{"compound": "interface between TiSi2 and GaP (110)", "method": "r2SCAN with HSE06 band edges", "remark": "this method failed a lab check: a barrier's change between two contacts on one III–V crystal; this method failed a lab check: a barrier's change between two nitrides or other such compounds on Si or Ge", "n-SBH [eV]": 1.03, "p-SBH [eV]": 1.20}
{"compound": "Ru2Si (010) (Pnma) on Ba4As2O (001) (I4/mmm)", "method": "r2SCAN+rVV10 with HSE06 band edges", "remark": "this method failed a lab check: a barrier's change between two metals on one substrate", "n-SBH [eV]": -0.27, "p-SBH [eV]": 1.40}
{"compound": "4H-SiC covered by a-Hf0.7B0.3O1.85", "method": "r2SCAN with hybrid band edges", "remark": "a learned potential made the glass; this method failed a lab check: barrier for electrons", "barrier height for electrons going from 4H-SiC to Hf0.7B0.3O1.85 [eV]": 1.217}
{"compound": "Pt3Ge (112) (I4/mcm) on Sb2S3 (100) (Pnma)", "method": "r2SCAN+rVV10 with HSE06 band edges", "remark": "this method failed a lab check: a barrier's change between two metals on one substrate", "n-SBH [eV]": 0.75, "p-SBH [eV]": 1.03}